Computed values

Q: What does r2SCAN shifted to the HSE06 gap give for trigonal NaTl3Mo2O8 (No. 164)?
A: The refractive index extrapolated to infinite wavelength is 2.08, the electronic contribution to the dielectric constant is 4.33, the real part of the complex refractive index at 589 nm is 2.14, the birefringence Δn at long wavelengths is 0.043, the optical anisotropy Δn (589 nm) is 0.045 and the Abbe value is 24.

Task: estimate the r2SCAN shifted to the HSE06 gap result for KTeO2F (P21/c).
Answer: refractive index extrapolated to infinite wavelength 1.75, electronic contribution to the dielectric constant 3.05, real part of the complex refractive index at 589 nm 1.78, birefringence Δn at long wavelengths 0.088, optical anisotropy Δn (589 nm) 0.098 and Abbe value 30